DFT results

compound, symmetry, theory, remark, result
HfTiSn₃S₅Se₅, P3m1, PBE+D3(BJ), -, cell parameter a 3.683 angstrom; cell parameter along the c axis 29.37 angstrom; density 5.476 g/cm^3; nearest-neighbor distance averaged over all atoms 2.600 angstrom; shortest Se–X distance (X in the first shell) 2.675 angstrom; longest Se bond length in the first coordination shell 2.689 angstrom
GeAl₂HfO₆, P4/mmm, MACE-MPA-0 (machine-learned potential), without LO-TO splitting, top zone-centre optical mode 849 cm-1